Calculated properties

trigonal In₂CO (space group P3m1, trigonal) by PBE → softest optical mode frequency at q = 0 (negative if unstable) 75.64 cm-1
monoclinic AlInCu₂O₄ (space group C2/m, monoclinic) by PBE → softest optical mode frequency at q = 0 (negative if unstable) 99.54 cm-1
orthorhombic Al₂Ga₃As₄Sb (space group Imm2, orthorhombic) by PET-OMAD-S (machine-learned potential) → softest optical mode frequency at q = 0 (negative if unstable) 52.56 cm-1
hexagonal Cu₅W (space group P6₃22, hexagonal) by MACE-MPA-0 (machine-learned potential) → softest optical mode frequency at q = 0 (negative if unstable) 57.77 cm-1
ScCu3In2O6 (space group C2/m) by SevenNet-0 (machine-learned potential) → softest optical mode frequency at q = 0 (negative if unstable) 49.75 cm-1
orthorhombic HfCaSi₂ (space group Amm2, orthorhombic) by MACE-MPA-0 (machine-learned potential) → softest optical mode frequency at q = 0 (negative if unstable) 144.6 cm-1
trigonal SnZnCdNi (space group P3m1, trigonal) by SevenNet-l3i5 (machine-learned potential) → softest optical mode frequency at q = 0 (negative if unstable) 82.46 cm-1
monoclinic Ni₂P₂S₃Te₃ (space group Cm, monoclinic) by LDA → softest optical mode frequency at q = 0 (negative if unstable) 61.98 cm-1
orthorhombic VTiSi₄ (space group Amm2, orthorhombic) by PET-OMat-S (machine-learned potential) → softest optical mode frequency at q = 0 (negative if unstable) 174.5 cm-1
rhombohedral AlGa₄P₅ (space group R3m, rhombohedral) by LDA → softest optical mode frequency at q = 0 (negative if unstable) 58.85 cm-1
monoclinic TiZrGe₂Si₂ (space group C2, monoclinic) by MACE-MPA-0 (machine-learned potential) → softest optical mode frequency at q = 0 (negative if unstable) 110.8 cm-1
monoclinic Bi₄S₃Te₃ (space group Cm, monoclinic) by MACE-MPA-0 (machine-learned potential) → softest optical mode frequency at q = 0 (negative if unstable) 30.02 cm-1
trigonal MoTaN₂ (space group P3̄m1, trigonal) by PBE → softest optical mode frequency at q = 0 (negative if unstable) 163.3 cm-1
rhombohedral Zn₄MgS₄Se (space group R3m, rhombohedral) by PET-MAD-S 1.6 (machine-learned potential) → softest optical mode frequency at q = 0 (negative if unstable) 41.62 cm-1
tetragonal NiCoFe (space group I4mm, tetragonal) by EAM (force field) → softest optical mode frequency at q = 0 (negative if unstable) 180.3 cm-1
SnGeSb2Te5 (space group Cm) by PBEsol → softest optical mode frequency at q = 0 (negative if unstable) -33.59 cm-1
tetragonal In₅P₂As₂Sb (space group I4̄m2, tetragonal) by MACE-MPA-0+D3(BJ) (machine-learned potential) → softest optical mode frequency at q = 0 (negative if unstable) 40.08 cm-1
tetragonal Ti₂ZrHfN₄ (space group I4/mmm, tetragonal) by SevenNet-l3i5 (machine-learned potential) → softest optical mode frequency at q = 0 (negative if unstable) 142.1 cm-1
CoNiAl (space group P3m1) by MACE-MPA-0 (machine-learned potential) → softest optical mode frequency at q = 0 (negative if unstable) 111.5 cm-1
hexagonal ZnCdMgTe₃ (space group P6₃mc, hexagonal) by PET-OMAD-S (machine-learned potential) → softest optical mode frequency at q = 0 (negative if unstable) 18.35 cm-1
rhombohedral In₅PAs₄ (space group R3m, rhombohedral) by SevenNet-l3i5 (machine-learned potential) → softest optical mode frequency at q = 0 (negative if unstable) 32.55 cm-1
tetragonal GaCu₂BSe₄ (space group I4̄, tetragonal) by PET-MAD-S 1.6+D3(BJ) (machine-learned potential) → softest optical mode frequency at q = 0 (negative if unstable) 66.54 cm-1
NiAl5 (space group P2/m) by EAM (force field) → softest optical mode frequency at q = 0 (negative if unstable) 86.77 cm-1
trigonal Al₂Ga₂N₃P (space group P3m1, trigonal) by PBE → softest optical mode frequency at q = 0 (negative if unstable) 76.78 cm-1
YScInN3 (space group Imm2) by PBEsol → softest optical mode frequency at q = 0 (negative if unstable) 119.8 cm-1
tetragonal PdNbY (space group I4mm, tetragonal) by PBEsol → softest optical mode frequency at q = 0 (negative if unstable) 111.9 cm-1
Pt3Pd2 (space group R-3m) by MACE-MPA-0 (machine-learned potential) → softest optical mode frequency at q = 0 (negative if unstable) 43.08 cm-1
BaLa2ZrO6 (space group P21/c) by PBEsol → softest optical mode frequency at q = 0 (negative if unstable) -59.09 cm-1, average electronic part of the relative permittivity 4.644, orientationally averaged refractive index in the long-wavelength limit 2.155
Cd5SSe4 (space group R3m) by SevenNet-l3i5 (machine-learned potential) → softest optical mode frequency at q = 0 (negative if unstable) 24.54 cm-1
monoclinic CuAuHf₄ (space group C2/m, monoclinic) by PET-OMAD-S (machine-learned potential) → softest optical mode frequency at q = 0 (negative if unstable) 23.70 cm-1
rhombohedral Al₂GaIn₂As₅ (space group R3m, rhombohedral) by PBEsol → softest optical mode frequency at q = 0 (negative if unstable) 33.58 cm-1
tetragonal SrBa₄ (space group I4/m, tetragonal) by PBE → softest optical mode frequency at q = 0 (negative if unstable) 62.01 cm-1